Relaxed structures from a DFT study of the reaction Si-H* + Ti(NMe2)4 → Si-Ti(NMe2)3* + HNMe2 (ligand exchange on a hydrogen-ended surface) on Si0.5Ge0.5(100)-(2×1), with one H on each dimer atom

They can include metastable forms and reference structures, such as a clean host or a free molecule. Learned potentials proposed many of the starting structures, and made any amorphous part.

A slab (C6Ge28H41N3Si28Ti), relaxed in r2SCAN+rVV10 with the first 32 atoms held:
107
Lattice="11.0667 0 0 0 11.0667 0 0 0 30" pbc="T T F"
H 3.598 0.842 6.015
H 9.121 0.841 6.006
H 4.704 1.916 6.021
H 10.257 1.954 6.036
H 0.807 3.582 6.037
H 6.372 3.599 6.017
H 1.93 4.685 6.029
H 7.483 4.721 6.046
H 9.133 6.326 6.044
H 3.584 6.371 6
H 4.724 7.488 6.036
H 10.237 7.505 6.044
H 0.831 9.102 6.049
H 6.342 9.119 6.042
H 1.928 10.234 6.017
H 7.467 10.225 6.018
Ge 2.767 0 6.959
Ge 8.3 0 6.959
Si 0 2.767 6.959
Ge 5.533 2.767 6.959
Ge 2.767 5.533 6.959
Si 8.3 5.533 6.959
Si 0 8.3 6.959
Si 5.533 8.3 6.959
Si 1.383 1.383 8.343
Ge 6.917 1.383 8.343
Si 4.15 4.15 8.343
Ge 9.683 4.15 8.343
Si 1.383 6.917 8.343
Si 6.917 6.917 8.343
Ge 4.15 9.683 8.343
Ge 9.683 9.683 8.343
Si 2.726 2.808 9.675
Si 0.049 5.514 9.707
Ge 5.532 5.533 9.722
Ge 2.759 8.274 9.738
Si 8.258 8.303 9.689
Si 5.55 11.042 9.717
Ge 11.063 0.046 9.758
Ge 8.33 2.745 9.784
Ge 4.123 1.386 10.985
Ge 9.656 6.897 10.994
Si 1.4 9.699 11.044
Si 1.375 4.134 11.138
Si 6.931 4.164 11.062
Si 9.714 1.404 11.22
Ge 4.16 6.916 11.226
Ge 6.901 9.655 11.175
Si 2.767 11.056 12.342
Ge 5.541 2.774 12.37
Si 8.255 5.553 12.37
Ge 11.062 8.322 12.351
Si 0.035 2.774 12.567
Ge 2.744 5.484 12.635
Ge 8.336 11.065 12.619
Si 5.538 8.285 12.657
Si 1.458 1.296 13.8
Ge 9.624 4.243 13.834
Si 4.08 9.774 13.823
Ge 6.843 1.442 13.937
Si 6.949 6.796 13.896
Ge 1.288 6.99 13.934
Si 9.783 9.618 13.876
Ge 4.283 4.1 13.968
Si 0.494 10.613 15.047
Si 4.996 0.453 15.089
Ge 3.268 2.182 15.106
Si 10.497 6.066 15.112
Ge 8.788 7.804 15.074
Ge 2.25 8.909 15.109
Ge 7.772 3.349 15.154
Si 6.039 5.102 15.308
H 2.134 5.009 16.435
H 0.147 11.019 16.444
H 5.324 0.033 16.488
H 10.784 5.674 16.525
H 8.439 8.222 16.509
H 2.834 2.467 16.555
H 8.291 2.955 16.554
H 3.34 6.293 16.564
H 2.645 8.622 16.569
C 2.687 5.632 17.153
H 5.183 2.616 17.641
H 1.963 6.271 17.679
Ti 5.289 5.227 17.873
H 6.807 2.063 18.058
N 3.468 4.824 18.061
H 7.147 8.288 18.228
H 7.601 6.588 18.316
C 5.933 2.604 18.441
H 1.99 3.357 18.373
H 4.748 8.907 18.47
N 5.542 6.961 18.559
C 6.927 7.343 18.738
C 2.681 3.996 18.938
N 6.277 3.955 18.851
H 3.59 7.634 18.895
C 4.619 7.967 19.025
H 5.51 2.029 19.276
H 3.329 3.36 19.54
H 8.207 3.528 19.569
H 2.078 4.614 19.618
H 7.175 7.465 19.803
C 7.266 3.99 19.898
H 4.78 8.185 20.09
H 7.473 5.017 20.198
H 6.922 3.439 20.784
